With GGA-PBEsol, we obtain for a neutral Mg-site vacancy (VMg) (site 2 of 3) in Mg-Zr-Ga compound Mg3Zr2Ga3 [#47] (supercell of 32 atoms) a D(E) averaged from about 0.4 eV below to about 0.4 eV above EF of 0.376 states/eV per atom.
Calculations on ZrHf3S5Te3 [#156] with DFT-LDA yield a D(E) averaged from about 0.4 eV below to about 0.4 eV above EF of 0.242 states/eV per atom.
Calculations on the (0 1 0) surface of Al2Ga3NP4 [#8] (film thickness 7.5 Å) with rMS-RPBEl yield an electron affinity of 3.8 eV.
Calculations on the (11-20) surface of wurtzite CdO (film thickness 9.1 Å) with HSEsol yield a calculated Eg^dir of 1.712 eV. In the lab, bulk CdO (rock salt, Fm-3m) shows a smallest direct gap of 2.3 eV.
Calculations on the V-Co-Rh compound V6CoRh [#200] with GGA-PBEsol yield a V/N of 13 A^3/atom.
With PET-OMat-S (machine-learned potential), we obtain for Fe at the Ru position (FeRu) (7-fold site) in Co4Ru3Ge2Si2 [#156] (1 of 9 replaced) an energy of substitution of -0.1 eV.
Calculations on Sb at the P position (SbP) in iron palladium phosphide (FePdP) [#129] (1 of 8 replaced) with PBEsol+DMFT yield a largest lasting magnetic moment of any d shell in the paramagnetic regime of 0.573 μB and a largest instantaneous d-electron local moment of 1.745 μB.
With DFT-LDA, we obtain for Hf at the Mo position (HfMo) (site 2 of 2) in β′-MoO3 (1 of 8 replaced) a calculated largest energy gap near the Fermi level of 1.176 eV and a calculated HOMO-LUMO gap of 0.084 eV. In experiments on undoped MoO3 (Pnma), the band gap is 2.9 eV (crystalline).
Calculations on a neutral O-site vacancy (VO) (site 1 of 3) in InAgSe2O8 [#12] (36-atom host supercell, chemical potentials taken from the elemental phases) with r2SCAN+rVV10 yield a formation energy of 1.3 eV.
Calculations on the Ta-V-Ru-Al compound TaVRuAl [#216] with GGA-PBEsol yield an E_f of -0.4 eV per atom.
Calculations on Zn at the Al position (ZnAl) (4-fold site) in Al2In4N5As [#8] (1 of 6 replaced) with r²SCAN yield a lattice constant a of 13.41 Å, a unit-cell edge length b of 3.409 Å, a unit-cell parameter c of 8.408 Å, an average nearest-neighbor distance at the 4-coordinate dopant site of 2.078 Å and a per-atom volume change ΔV/V0 of 0.335 %.
With rVV10, we obtain for Sn3HfS4Se4 [#8] (remark: without LO-TO splitting) a highest Γ-point phonon frequency of 308 cm-1.
Calculations on a neutral Ti-site vacancy (VTi) in barium hafnium titanium oxide (Ba3HfTi2O9) [#164] (30-atom host supercell, chemical potentials taken from the elemental phases) with MACE-MPA-0+D3(BJ) (machine-learned potential) yield a formation energy of 14.0 eV.
Calculations on the (11-20) surface of ZrHf2C2N [#156] (film thickness 9.8 Å) with r²SCAN yield a surface energy per unit area of 3.5 J/m2.
Calculations on the (11-20) surface of Pd2AsTe [#187] (film thickness 4.0 Å) with MGGAC (remark: doubtful) yield a D(E) averaged from about 0.2 eV below to about 0.2 eV above EF of 0.703 states/eV per atom.
Calculations on Al3GaInY2N7 [#8] with mBJ yield a conduction-band effective mass of 0.36 m_e.